DFT results

Calculations on the reaction Hf(NMe2)4 → Hf(NMe2)3* + NMe2* (dissociative adsorption) on bare monoclinic ZrO$_2$($\bar{1}$11) (1.33 nm² supercell) with r²SCAN+rVV10 yield a formed Hf-O bond length in the final state (FS) of 1.91 angstrom and a formed N-Zr bond length in the final state (FS) of 2.11 angstrom. With r²SCAN+rVV10, we obtain for the reaction Ru(acac)2(CO)2 → Ru(acac)2(CO)* + CO* (Ru(acac)2(CO)2 = bis(acetylacetonato)dicarbonylruthenium) at a full inhibitor layer of (dimethylamino)trimethylsilane (bound by SiMe3(NMe2) → SiC5H14N* + ½ H2; 1.9 per nm²) on clean Ru(0001) (surface cell area 1.57 nm²) (remark: the inhibitors move aside, over an unknown barrier) a TS Ru···C distance, shorter reacting contact of 2.11 angstrom, a d$_{long}$(Ru-C) of the reacting pairs at the TS of 2.26 angstrom and a reacting ruthenium–ruthenium internuclear distance in the activated complex of 2.89 angstrom. With PBE0-D3(BJ)//ωB97X-D3(BJ), we obtain for the gas-phase dissociative ionization e⁻ + SeCl(NMe2) → Se(NMe2) + Cl⁺ + 2 e⁻ (remark: not checked against measurements) a 0 K thermochemical limit for the reaction of 15.54 eV. With r²SCAN on r²SCAN+rVV10 geometries, we obtain for a surface In atom (bonded to 3 O, and to O of the adsorbate; 4.2 Å below the adsorbate-free surface's top heavy atom) beside adsorbed atomic O on bare amorphous InGaZnO4 (coverage 0.86 per nm²) (remark: one small patch, and a learned potential made the glass; a bond of the surface opens) a ground-state partial charge on In from Bader analysis of 1.90 e and a Bader charge on In in the core-hole state, including the charge of the hole of 2.31 e. With B2GP-PLYP-D3(BJ)//ωB97X-D3(BJ), we obtain for the gas-phase ion-pair formation e⁻ + CrO2Cl(NH2) → CrO2Cl⁻ + NH2⁺ + e⁻ (remark: not checked against measurements; the double hybrid and the other functionals disagree) a 0 K thermochemical limit for the reaction of 12.20 eV. With ωB97M-V//ωB97X-D3(BJ), we obtain for the gas-phase dissociation APTES⁺ → CH3CH2OSi(CH2CH2)(OCH2CH3)2⁺ + CH2NH2 (parent molecule: (3-aminopropyl)triethoxysilane) (remark: not checked against measurements) a dissociation energy at 0 K of 1.77 eV. Calculations on the removal of one surface atom as SnF4(g) on fluorine-covered rutile SnO$_2$(110) carrying 4.7 terminally bound and 4.7 bridge-bonded F per nm², onto which 6.2 HF per nm² have been adsorbed (1.29 nm² supercell) with RPBE//r²SCAN+rVV10 (remark: not checked against measurements; a rebuilt layer, which a real surface needn't reach; an upper bound; sensitive to the slab's thickness) yield a ΔE$_{removal}$ at the most favorable site found, with any ligands drawn from the surface of 0.45 eV. Calculations on an inhibitor layer of HCOOH (bound by HCOOH + OH* → CHO2* + H2O) on non-crystalline Al$_2$O$_3$ with 7.2 surface OH groups per square nanometer (grafting density 0.9 molecules/nm², 1.11 nm² simulation cell) with r²SCAN+rVV10 (remark: one patch of a glass that a learned potential made; sensitive to the site; the slab has a lower form) yield a van der Waals surface coverage of 0.13, a maximum gap diameter, d$_{max}$ of 10.0 angstrom and a mean h$_{top}$ of the molecules, measured from the surface of 2.0 angstrom. Calculations on the removal of one surface atom as Cu(g) on initially bare Cu(110), after adsorbing 1.4 H per nm² (0.72 nm² cell) with RPBE//r²SCAN+rVV10 (remark: not checked against measurements; an upper bound) yield a ΔE$_{removal}$ at the most favorable site found, with any ligands drawn from the surface of 3.27 eV. With HSE06 ΔSCF on r²SCAN geometries, we obtain for a N interstitial (N$_{\mathrm{i}}$) in β-Si$_3$N$_4$ (No. 176) (charge -3, atom: N with 2 Si at 1.64 Å, 4.4 Å from the defect) (remark: such values missed their lab check) a N 1s core-level shift relative to the same site in the perfect crystal of -3.27 eV and a N 1s core-level binding energy shift relative to the average over N sites in the perfect crystal of -3.58 eV. Calculations on an H that isn't a hydroxyl's at interstitial H (charge 0; with a neutral H atom or a hole on O) in Ga$_2$O$_3$ (amorphous) with LAK on r²SCAN geometries (remark: not checked against measurements; a learned potential made the glass; such forms are almost never the stable ones; some sites aren't minima in HSE06; some sites ionize in HSE06) yield an average isotropic ¹H hyperfine coupling constant over 7 sites of 1102 MHz, an isotropic part of the hydrogen-1 hyperfine tensor (lowest of 7 sites) of 859 MHz, an isotropic part of the ¹H hyperfine tensor (highest value among 7 sites) of 1373 MHz, a standard deviation (1σ) of the ¹H isotropic hyperfine coupling constant over 7 sites of 233 MHz, an isotropic ¹H hyperfine coupling (mean over the 3 sites where it's bonded to 1 Ga) of 936 MHz and an isotropic ¹H hyperfine coupling (mean over the 3 sites where it's bonded to no metal) of 1348 MHz. With HSE, we obtain for an O vacancy with 2 La in place of 2 Hf beside it near the interface of monoclinic HfO2(001) on amorphous SiO2 (d = 0.7 Å from interface 1 into m-HfO$_2$) (remark: one site in one model) a spin-only total magnetic moment of the supercell, charge state -2 of 0.00 μB.